First-principles data

Compound & Space group & System & Theory & Density of electronic states g(E) within roughly 0.4 eV on either side of the Fermi level [states/eV per atom] \\
\hline
Mg$_{6}$ZnGa & Amm2 & neutral Zn monovacancy (V$_{Zn}$), calculated in a cell of 32 atoms & r2SCAN+D4 & 0.346 \\